{"formula": "BiHgPSr2", "sg": "P21/m", "case": "neutral antisite phosphorus on the mercury sublattice (P_Hg), supercell of 30 atoms", "xc": "r2SCAN", "maximum displacement of a host atom from its unrelaxed position [Å]": 0.340}
{"formula": "Al8Cr4Yb", "sg": "I4/mmm", "case": "cobalt-for-chromium substitution (Co_Cr), doped with 12.5% cobalt", "xc": "PBEsol", "remark": "doubtful", "average DOS within approximately ±0.4 eV of the Fermi level [states/eV per atom]": 1.391, "DOS spin polarization near EF [%]": -5.76, "M_tot per cell [μ_B]": 5.108, "largest on-site spin moment [μ_B]": 1.571}